Calculated properties

When interstitial H at the (110) twin boundary in monoclinic HfO2 (most stable interstitial site, charge -1, one solute atom per 1.15 nm²) is calculated with DFT-r2SCAN (remark: not checked against measurements; no finite-size charge correction), the segregation energy referenced to an interstitial site in bulk HfO2 (negative values favor segregation) is -0.37 eV.